{"formula": "trigonal Sr5LaAlHf3Ge2O18", "sg": "P3, #143", "xc": "DFT (r2SCAN)", "volume per atom [A^3/atom]": 12.3}
{"formula": "orthorhombic V2TeO7", "sg": "P2_12_12_1, #19", "xc": "derived from HSE06, and from the study of self-trapping (r2SCAN, with the carrier's self-interaction removed), with any spin-orbit correction", "calculated energy gap, corrected for any spin-orbit coupling, minus the depth of the self-trapped hole (STH) state measured from the VBM [eV]": 1.75}
{"formula": "tetragonal sulphur trioxide", "sg": "I-42d, #122", "case": "(310) facet", "xc": "DFT (r2SCAN)", "surface energy [J m-2]": 0.02}
{"formula": "orthorhombic SrRhGe3", "sg": "Cmmm, #65", "xc": "DFT (r2SCAN)", "density [g/cm3]": 6.41, "energy above the convex hull of competing phases [meV atom⁻¹]": 88, "cohesive energy [eV per atom]": 4.29, "density of states at the Fermi energy [per eV per atom]": 0.42}
{"formula": "orthorhombic Ni3AuN", "sg": "Cmcm, #63", "case": "(130) facet, NSP calculation", "xc": "DFT (r2SCAN)", "workfunction [eV]": 5.03}
{"formula": "tetragonal Ti2Si3As", "sg": "I-4m2, #119", "case": "(001) facet", "xc": "DFT (r2SCAN)", "surface energy [J m-2]": 0.88}
{"formula": "orthorhombic K2PtP2", "sg": "Cmcm, #63", "xc": "r2SCAN+rVV10", "magnetization M [μB per atom]": 0.00}
{"formula": "trigonal InGaTeO6", "sg": "P321, #150", "xc": "DFT (r2SCAN)", "enthalpy of formation [eV per atom]": -1.61}
{"formula": "monoclinic Ag3Ga2Te5", "sg": "C2, #5", "xc": "DFT (r2SCAN)", "incompressibility [GPa]": 45}
{"formula": "triclinic VO2F·H2O", "sg": "P1, #1", "xc": "r2SCAN+rVV10", "magnetization M [μB per atom]": 0.00}
{"formula": "tetragonal V2W3Bi", "sg": "I4/mmm, #139", "xc": "DFT (r2SCAN)", "enthalpy of formation [eV per atom]": 0.00}
{"formula": "monoclinic Li2H4TeO6", "sg": "C2/m, #12", "xc": "r2SCAN+rVV10", "volume per atom [A^3/atom]": 8.2}
{"formula": "cubic Cu4Hf3S8", "sg": "P4_332, #212", "xc": "r2SCAN+rVV10", "incompressibility [GPa]": 83}
{"formula": "PuV2O7", "sg": "Pa-3", "xc": "DFT (r2SCAN)", "enthalpy of formation [eV per atom]": -2.81}
{"formula": "monoclinic CdZn2Se3", "sg": "Cc, #9", "xc": "r2SCAN+rVV10", "enthalpy of formation [eV per atom]": -0.79}
{"formula": "monoclinic Sm2AlCrO6", "sg": "P2_1/c, #14", "xc": "r2SCAN+U", "rigidity modulus [GPa]": 110, "E [GPa]": 279}
{"formula": "monoclinic K2Sn2S5", "sg": "C2/c, #15", "xc": "DFT (r2SCAN)", "rigidity modulus [GPa]": 15, "E [GPa]": 39}
{"formula": "Pb2InTe2Br", "sg": "Cmcm", "case": "(041) surface", "xc": "r2SCAN+rVV10", "surface energy [J m-2]": 0.28}
{"formula": "CsRh48Te8", "sg": "P-42m", "xc": "r2SCAN+rVV10", "incompressibility [GPa]": 80}
{"formula": "Ni3(O2)4", "sg": "R-3", "case": "(10-11) surface", "xc": "DFT (r2SCAN)", "r²SCAN adsorption energy of OOH [eV]": 3.80}
{"formula": "rhombohedral perovskite lanthanum cobalt oxide", "case": "ion: O, by: vacancy, directions: 3", "xc": "r2SCAN+U (on a learned potential's structures, which DFT didn't relax again where its forces were small, with any size correction from that potential's own relaxations)", "remark": "here with no correction for the supercell's size", "activation barrier for oxygen vacancy migration in three dimensions [eV]": 0.12}
{"formula": "monoclinic Cs18Br19", "sg": "P2/m, #10", "xc": "r2SCAN+rVV10", "surface area fraction of the dominant form on the equilibrium crystal shape [%]": 62, "degree of flatness of the equilibrium particle shape": 3.11, "elongation of the equilibrium morphology": 1.01, "energy of formation for a particle 5 nanometres in size [eV per atom]": -1.925}
{"formula": "orthorhombic Pa3O", "sg": "Immm, #71", "xc": "DFT (r2SCAN)", "density [g/cm3]": 14.15, "energy above the convex hull of competing phases [meV atom⁻¹]": 268, "cohesive energy [eV per atom]": 6.66, "density of states at the Fermi energy [per eV per atom]": 1.33}
{"formula": "NaCa3AlAs2Se2", "sg": "P21/c", "xc": "r2SCAN+rVV10", "rigidity modulus [GPa]": 34, "E [GPa]": 83}
{"formula": "HgSn12Se24", "sg": "R-3", "xc": "r2SCAN+rVV10", "volume per atom [A^3/atom]": 26.9}
{"formula": "hexagonal Zn2Ga2O5", "sg": "P6_3/mmc, #194", "xc": "DFT (r2SCAN)", "volume per atom [A^3/atom]": 10.9}
{"formula": "zinc-blende magnesium selenide", "sg": "F-43m, #216", "xc": "hybrid DFT (HSE06)", "calculated Eg^dir [eV]": 3.60, "bandgap calculated with spin–orbit coupling (SOC) [eV]": 3.46, "density [g/cm3]": 3.24, "energy above the convex hull of competing phases [meV atom⁻¹]": 6, "measured": "band gap = 4.0 eV (zincblende), band gap = 4.05 eV (zinc blende, 300 K); MgSe (phase not stated): density = 4.21 g/cm³"}
{"formula": "trigonal BaMgO2", "sg": "P3_121, #152", "case": "(10-12) facet", "xc": "DFT (r2SCAN)", "remark": "about 1.5 eV more on a face of like energy", "IE (semilocal DFT) [eV]": 3.80, "semi-local DFT electron affinity (EA) [eV]": -0.03}
{"formula": "SrTi2O5", "sg": "Pbam", "case": "(111) surface", "xc": "DFT (r2SCAN)", "surface energy [J m-2]": 1.01}
{"formula": "monoclinic Zr2O3(TeO3)", "sg": "P2_1, #4", "xc": "DFT (r2SCAN)", "ε(0)": 22.7}
{"formula": "monoclinic GeSiO4", "sg": "C2/c, #15", "case": "ion: H, by: interstitial, directions: 3", "xc": "HSE06 (on a learned potential's structures, which DFT didn't relax again where its forces were small, with any size correction from that potential's own relaxations, and in HSE06's lattice)", "energy barrier for interstitial hydrogen migration in three dimensions with the HSE06 hybrid functional [eV]": 0.74}
{"formula": "hexagonal quicklime", "sg": "P6_3/mmc, #194", "xc": "DFT (r2SCAN)", "Fröhlich electron–LO-phonon coupling constant α for the conduction band": 1.88, "Fröhlich polaron binding energy for electrons [meV]": 132.2, "electron large-polaron effective mass [m₀]": 0.640, "hole Fröhlich coupling constant α": 3.05, "Fröhlich polaron binding energy for holes [meV]": 219.1, "clamped-ion dielectric constant ε∞ for polaron modeling": 3.15}